Simulation summary

Calculations on a defect pair of a F-on-O substitution and a Ti-on-Hf substitution (F_O–Ti_Hf) in ordered Hf0.5Zr0.5O2 (Pc, No. 7) (polar orthorhombic phase, Hf and Zr in alternate (001) planes, charge -1, spin 1, on the O site with 2 Hf and 1 Zr at a mean 2.11 Å, about C1 symmetry, nucleus: Ti with 6 O at 2.16 to 2.40 Å and 1 F at 2.19 Å, part of the defect and with the most spin) with PBEsol on HSE06 geometries yield a site spin magnetisation (Voronoi-cell integration) of 1.418 electrons.

With LAK on r2SCAN geometries, we obtain for an In atom (bonded to 6 O; 3.54 Å from the defect) at an O vacancy with one H 3.6 Å away (charge -1; as H on metal; the missing O was bonded to 2 In and 2 Zn; the metals nearest to the vacant site are In at 1.8 Å, In at 2.1 Å, Zn at 2.3 Å, Zn at 2.4 Å and In at 3.5 Å) in amorphous 1:1:4 indium-gallium-zinc oxide (remark: such values missed their lab check, which had only other elements; a learned potential made the glass; it may ionize in a larger cell; metals trap two of the electrons, and in HSE06 such forms are almost never as stable as charge +1; the sign means little, as η is near 1) a quadrupole coupling constant C_Q of ¹¹⁵In of -191 MHz.

Calculations on the band of the symmetric Mo-O stretch of O bonded to Mo (one mode per cell) at the reacting site after the step O-H* + MoO2Cl2 → O-MoO2Cl* + HCl on 4H-SiC(0001) slab with one OH adsorbed on every first-layer Si atom (cell covering 1.0 square nanometres) with rev-vdW-DF2 (remark: an idealized termination; the product may have lower forms) yield an average length of the bonds undergoing the stretching vibration of 1.698 Å.

Calculations on *CH3CCH2N(CH3)CH3 → *N(CH3)2 + *CH3CCH2 on the Al-terminated (100) facet of NiAl with harmonic transition-state theory on rev-vdW-DF2 (remark: this method missed its lab check on barriers) yield a decadic logarithm of the forward rate coefficient in s⁻¹ at 200 °C of 8.1, a decadic logarithm of the forward rate coefficient in s⁻¹ at 300 °C of 9.4, a decadic logarithm of the forward rate coefficient in s⁻¹ at 400 °C of 10.4 and a log10 of the reverse rate coefficient in s⁻¹ per surface site at 300 °C, for unit coverages of the reacting species of 1.4.